Simulation summary

bare amorphous HfO2, reaction Hf(NEtMe)4 → Hf(NEtMe)3* + NEtMe* (Hf(NEtMe)4 = tetrakis(ethylmethylamido)hafnium), 1.19 nm² cell / r2SCAN+rVV10 (remark: crowded by its periodic images; one patch of a glass that a learned potential made) / Hf-O distance at the transition state (a bond that the reaction forms) 2.03 Å / N-Hf distance at the transition state (a bond that the reaction forms) 2.20 Å / Hf-N distance at the transition state (a bond that the reaction breaks) 2.92 Å / lower bound on the transition state's imaginary frequency 63 cm-1 / zero-point correction to the transition-state energy (relative to the separated reactants) 0.11 eV